crystal  system  functional  remark  minimum hydrogen ion kinetic energy to reach the recoil threshold for any stable defect [eV]  minimum helium ion kinetic energy to reach the recoil threshold for any stable defect [eV]  minimum boron ion kinetic energy to reach the recoil threshold for any stable defect [eV]  minimum fluorine ion kinetic energy to reach the recoil threshold for any stable defect [eV]  minimum argon ion kinetic energy to reach the recoil threshold for any stable defect [eV]  minimum arsenic ion kinetic energy to reach the recoil threshold for any stable defect [eV]
SiO2  recoiling O atom, α-quartz structure, bonded to 2 Si, 180-atom cell at 0 K, kicked about 3° off [11-20], 22° from pointing at a bonded neighbour, on a line that passes 0.3 Å from the O atom 4.9 Å ahead  r2SCAN molecular dynamics  this method missed its lab check in oxides; from the kinematics of one head-on collision with a free atom  168  58.4  38.9  37.7  45.8  64.5